DFT results

formula; case; theory; remark; highest harmonic vibrational frequency of the defect atoms (host fixed) [cm^-1]; Bader charge q_Bader of that F [e]
F on O's site in amorphous InGaZnO4; charge +1, as a fluoride ion, with F bonded to Ga at 1.90 Å, Zn at 2.21 Å, In at 2.53 Å; DFT (r2SCAN); a learned potential made the glass; 404; -0.79